DFT results

r²SCAN+SOC run on Ta₄Pt₄Al₃In (P-43m) finished: energy relative to the composition-weighted average of TaPtAl and TaPtIn in their F-43m forms = 4.487 meV atom⁻¹